Computed values

* initially unpassivated ruthenium (10-10) surface with chlorine adsorbed to an areal density of 2.2 atoms/nm², 0.92 nm² cell: r2SCAN+rVV10 (remark: its electronic state is in doubt; r2SCAN+rVV10's magnetism here may be an artefact; this method missed its lab check on level shifts) φ 5.21 eV, work function change upon surface modification 0.34 eV
* clean RuAl(110) surface after uptake of 8.0 N atoms/nm², 1.00 nm² cell: RPBE//r2SCAN+rVV10 (remark: a rebuilt layer, which a real surface needn't reach; r2SCAN+rVV10 missed its lab check on level shifts; r2SCAN+rVV10's magnetism here may be an artefact) φ 4.51 eV, work function change upon surface modification -0.08 eV
* tetragonal Al$_{2}$Cu [I4/mcm, #140], free-standing 0.99 nm thick (110) film, 9 atomic layers, both faces Al-terminated and cut 1.35 Å above the next Al layer, with 4.9 Cl atoms/nm² adsorbed in an ordered layer on the top face: PBEsol on rescaled r2SCAN geometries (remark: this method missed its lab check on elements' work functions) work function Φ averaged over both faces 4.44 eV
* initially bare cubic TaN(100), after replacing 1.3 N per nm² by 2 O each, 0.77 nm² cell: rev-vdW-DF2//r2SCAN+rVV10 (remark: a rebuilt layer, which a real surface needn't reach; r2SCAN+rVV10's magnetism here may be an artefact; the starting surface has a lower form) φ 4.18 eV, work function change upon surface modification 0.66 eV
* cubic AlCo [Pm-3m, #221], free-standing 1.74 nm diameter [110] nanowire, 84 atoms per repeat, as Al42Co42: r2SCAN on rescaled PBEsol geometries (remark: this method missed its lab check on elements' work functions) WF 4.29 eV
* adlayer of CoCp on Co/Si-terminated CoSi2(110), 1.62 nm² cell: rev-vdW-DF2 surface work function at 2.5 adsorbates/nm² 4.16 eV, mean net charge per adsorbate from Bader analysis, coverage 2.5 per nm² -0.19 e, surface work function at 3.1 adsorbates/nm² 4.08 eV, mean net charge per adsorbate from Bader analysis, coverage 3.1 per nm² -0.16 e, surface work function at 3.7 adsorbates/nm² 4.09 eV, mean net charge per adsorbate from Bader analysis, coverage 3.7 per nm² -0.16 e
* initially unpassivated cobalt (0001) surface with hydrogen adsorbed to an areal density of 19.0 atoms/nm², 0.63 nm² cell: r2SCAN+rVV10 (remark: this method missed its lab check on level shifts) φ 4.86 eV, work function change upon surface modification -0.21 eV
* single niobium atom on free-standing graphene with a V2(555-777) defect, where it lands, in a periodic sheet of 70 atoms: r2SCAN+rVV10 φ on the metal-atom side 3.69 eV
* cubic OsSi [Pm-3m, #221], free-standing 1.25 nm thick (110) film, 6 atomic layers: PBEsol on rescaled r2SCAN geometries (remark: this method missed its lab check on elements' work functions) WF 5.12 eV
* Rh(100) with a 1,5-cyclooctadiene adlayer, 1.16 nm² cell, cod: 1,5-cyclooctadiene: rev-vdW-DF2 (remark: lies above a mixture of thinner and denser layers in rev-vdW-DF2) surface work function at 2.6 adsorbates/nm² 3.99 eV, mean net charge per adsorbate from Bader analysis, coverage 2.6 per nm² -0.19 e
* cubic Al$_{2}$Pt [Fm-3m, #225], free-standing 3.15 nm thick (100) film, 21 atomic layers, both faces Al-terminated: PBEsol on rescaled r2SCAN geometries (remark: this method missed its lab check on elements' work functions) WF 4.01 eV
* ScAl [Pm-3m], free-standing 0.6 nm diameter [100] nanowire, 5 atoms per repeat, as Al3Sc2: PBEsol on rescaled r2SCAN geometries (remark: this method missed its lab check on elements' work functions) WF 3.66 eV
* initially unpassivated copper (100) surface with fluorine adsorbed to an areal density of 3.9 atoms/nm², 1.01 nm² cell: rev-vdW-DF2//r2SCAN+rVV10 (remark: r2SCAN+rVV10 missed its lab check on level shifts) φ 5.85 eV, work function change upon surface modification 1.09 eV
* TiAl [P4/mmm], free-standing 2.95 nm thick (110) film, indices of the four-atom cell, 21 atomic layers, both faces Al-terminated: DFT-r2SCAN (remark: this method missed its lab check on elements' work functions; magnetic here, unlike the bulk, perhaps spuriously) WF 4.22 eV
* initially bare ZrN(100), after replacing 2.4 N per nm² by 2 O each, 0.84 nm² cell: RPBE//r2SCAN+rVV10 (remark: a rebuilt layer, which a real surface needn't reach) φ 3.05 eV, work function change upon surface modification 0.92 eV
* lone niobium atom on a free-standing one-layer 1T-TiS$_{2}$ membrane with one missing S atom in the top face, where it lands from above, in a periodic sheet of 47 atoms: r2SCAN+rVV10 φ on the metal-atom side 5.13 eV